First-principles data

Hf2InN (10-11) (P63/mmc), a half-occupied layer of N termination above In by DFT (r2SCAN) -> mean in-plane tensile surface stress 1.0 N/m
TeSe2 (111) (C2/m), a half-occupied layer of TeSe2 termination above TeSe2 by r2SCAN+rVV10 -> mean in-plane tensile surface stress -0.2 N/m
NiAs-type titanium monoantimonide (0001) (P63/mmc), a half-occupied layer of Ti termination above Sb by DFT (r2SCAN) -> mean in-plane tensile surface stress 0.5 N/m
Fe10Si (51-1) (C2/m), Fe10Si termination above Fe10Si by DFT (r2SCAN) -> mean in-plane tensile surface stress 1.6 N/m
RbCuO2 (010) (Cmcm), Rb termination above 2 O by DFT (r2SCAN) -> mean in-plane tensile surface stress 0.4 N/m
alpha-diantimony tritelluride (01-111), Te (out of SbTe) termination above Sb (out of SbTe) and Te by r2SCAN+rVV10 -> mean in-plane tensile surface stress 0.1 N/m
Ti2In5 (310) (P4/mbm), In termination above Ti by DFT (r2SCAN) -> mean in-plane tensile surface stress 1.3 N/m
Nb3As (001) (P42/n), Nb (out of NbAs) termination above As (out of NbAs) and 2 Nb by DFT (r2SCAN) -> mean in-plane tensile surface stress 2.4 N/m
Mn3Au11 (20-1) (C2/m), a half-occupied layer of Au termination above Au, Au, Au and Mn by DFT (r2SCAN) -> mean in-plane tensile surface stress 1.3 N/m
GeAs2Se4 (10-14) (R-3m), Se termination above As by r2SCAN+rVV10 -> mean in-plane tensile surface stress 0.2 N/m
erbium trihydroxide (Er(OH)3) (P63/m), (10-10) surface, O termination above 2 H by DFT (r2SCAN) (remark: 4f levels left out) -> mean in-plane tensile surface stress 0.7 N/m
Ti3MoC4 (R-3m), (01-18) surface, ending in Ti3MoC4 over Ti3MoC4 by DFT (r2SCAN) -> mean in-plane tensile surface stress 3.6 N/m